Simulation summary

SnGe3 (P3m1), P substituting for Sn (next to 1 Ge and 3 Sn), 11.1% P / DFT (PBEsol) / density of states within about 0.4 eV of the Fermi level 0.172 states/eV per atom